Calculated properties

RPBE//r2SCAN+rVV10 gives the reaction Ba* + F* + SiI4(g) → BaI* + SiFI3(g) at a top Ba atom (originally bonded to 7 F) on (111) BaF2 (1.48 nm² cell) (remark: not checked against measurements) an energy of reaction for ligand uptake of -0.59 eV.
HSE06 hybrid DFT predicts that carbon in an interstitial position (C(i)) in beta-gallium sesquioxide in No. 12 (net spin 0 μB at charge +2 and 1 μB at charge +1) (remark: one charge is never the lowest (negative U)) has a mass-weighted displacement ΔQ between charge states +2 and +1 of 2.42 amu^½ Å and a largest single-atom relaxation between charge states +2 and +1 of 0.19 Å.
r2SCAN+rVV10//rev-vdW-DF2 predicts that the reaction W(C2H4)F5* → WF5* + C2H4* on W(110) (remark: this method puts whole depositions too far uphill; a bond is so stretched that an adsorbate may be little more than its pieces) has a reaction energy relative to isolated adsorbed species, without coadsorbate interactions of -1.22 eV.
HSE06 on r2SCAN geometries gives an O atom (bonded to 1 In, 1 Ga and 1 Zn; 3.00 Å from the defect) at an O vacancy (charge +2; the missing O was bonded to 1 In, 1 Ga and 2 Zn; nearest metals In at 2.3 Å, Zn at 2.4 Å, Zn at 2.5 Å, Ga at 2.8 Å and Zn at 3.4 Å) in InGaZnO4 (amorphous, low density, 5.24 g/cm³) (remark: such values missed their lab check; a learned potential made the glass) a ¹⁷O quadrupole coupling C_Q (eQV_zz/h) of 5.73 MHz.